First-principles data

crystal	symmetry	system	method	remark	result
B20 cobalt monosilicide	-	cobalt-site tin	r2SCAN meta-GGA	not checked against measurements	V_rel 15.4 Å³; slope of the defect formation energy versus biaxial strain in the (001) plane (tensile positive) -292 meV/%; formation energy change per unit tensile strain under [100] uniaxial stress -105 meV/%
indium gallium zinc oxide (InGaZnO4)	P2/m	zinc-site aluminum adjacent to zinc-site lithium, ordered cation arrangement, most stable geometry at each charge q	HSEsol	not checked against measurements	charge-state +1 relaxation volume, Fermi level pinned to the valence band edge -3.8 Å³; trace of the relaxation volume tensor for q = +1, EF at the CBM -0.2 Å³
Cu	Fm-3m	Ru on Cu's site next to a vacancy of Cu, in the lowest form on its migration path	r2SCAN meta-GGA	a rival form or path lies close; the same calculation in PBEsol missed its lab check	V_rel -0.9 Å³
fluorite-type nickel disilicide	-	silicon-site arsenic	r2SCAN meta-GGA	not checked against measurements	V_rel 5.8 Å³; slope of the defect formation energy versus biaxial strain in the (001) plane (tensile positive) -36 meV/%; formation energy change per unit tensile strain under [100] uniaxial stress -11 meV/%